Calculated properties

PBEsol run on USSe (Pnma), +0.5% uniaxial strain along [100] finished: magnetization M = 0.66 μB/atom [measured: unstrained USSe (PbCl2 type, Pnma): saturation moment per atom 0.333 μB]
HSE06 run on FePb4 (P4/mcc, no. 124), keeping the FeSn4 lattice finished: magnetization M = 0.49 μB/atom
HSE06 run on MnRhCoAl (F-43m, no. 216) finished: magnetization M = 1.24 μB/atom
HSE06 run on CrIr3 (Pm-3m, no. 221), +1.5% [111] uniaxial strain (remark: doubtful) finished: magnetization M = 0.37 μB/atom
PBEsol run on FeNi5 (Cmmm, no. 65) finished: magnetization M = 0.97 μB/atom
MVS run on LiLa2FeO6 (R-3, no. 148), -3% equibiaxial strain in (11-20) (remark: not the ground state) finished: magnetization M = 0.30 μB/atom
DD-RSH-CAM run on CaMnF6 (P312, no. 149) finished: magnetization M = 0.38 μB/atom
PBEsol run on Co2AgNi5 (P2, no. 3), +0.75% equibiaxial strain in (001) finished: magnetization M = 0.78 μB/atom
HSE06 run on Ti2Co (I4/mmm, no. 139), +1.2% [110] uniaxial strain finished: magnetization M = 0.16 μB/atom
HISS run on HfFeH (Pmma) finished: magnetization M = 0.33 μB/atom
LDA run on AgFe2SbTe4 (Aem2, no. 39), +2.4% equibiaxial strain in (001) finished: magnetization M = 0.02 μB/atom
PBEsol+U run on cesium hexafluorouranate(V) (R-3, no. 148) finished: magnetization M = 0.12 μB/atom